Task: estimate the B3LYP-D3(BJ) saddle energies with OrbMol vibrations in transition-state theory and a hole-coating simulation result for GeH3(OMe), 200 °C.
Answer: log10 of the saturation exposure for the hole, in Pa·s 9.13

Task: estimate the B3LYP-D3(BJ) saddle energies with OrbMol vibrations in transition-state theory and a hole-coating simulation result for GeHF2(NEt2), 450 °C.
Answer: log10 of the saturation exposure for the hole, in Pa·s 2.23

Q: What does B3LYP-D3(BJ) saddle energies with OrbMol vibrations in transition-state theory and a hole-coating simulation give for GeH2Me(OMe), 250 °C?
A: The log10 of the saturation exposure for the hole, in Pa·s is 8.16.

Q: What does B3LYP-D3(BJ) saddle energies with OrbMol vibrations in transition-state theory and a hole-coating simulation give for SiF3(NHMe), 200 °C?
A: The log10 of the saturation exposure for the hole, in Pa·s is 7.91 and the base-10 logarithm of the coverage fraction on the slower surface is -1.78.

Q: What does B3LYP-D3(BJ) saddle energies with OrbMol vibrations in transition-state theory and a hole-coating simulation give for dimethyl(methylthio)borane at 150 °C?
A: The log10 of the saturation exposure for the hole, in Pa·s is 7.74.

Q: What does B3LYP-D3(BJ) saddle energies with OrbMol vibrations in transition-state theory and a hole-coating simulation give for BMe(CF3)(SMe), 300 °C?
A: The log10 of the saturation exposure for the hole, in Pa·s is 3.99 and the base-10 logarithm of the coverage fraction on the slower surface is -0.04.

Task: estimate the B3LYP-D3(BJ) saddle energies with OrbMol vibrations in transition-state theory and a hole-coating simulation result for B(CCC(F)(F)F)Cl₂ at 100 °C.
Answer: log10 of the saturation exposure for the hole, in Pa·s 1.51

Task: estimate the B3LYP-D3(BJ) saddle energies with OrbMol vibrations in transition-state theory and a hole-coating simulation result for Si(tBu)2(OMe)2, 280 °C.
Answer: log10 of the saturation exposure for the hole, in Pa·s 12.4 and base-10 logarithm of the coverage fraction on the slower surface -4.13